First-principles data

With r2SCAN+rVV10, we obtain for the etch step *Zr + *OH + HF(g) → *Zr-F + H2O(g) (HF turning OH into H2O) on hydroxylated monoclinic ZrO₂(1̄11) with a bridging OH coverage of 4.5 per nm² (1.33 nm² supercell) a Zr-F distance of the newly formed bond in the product of 1.98 Å.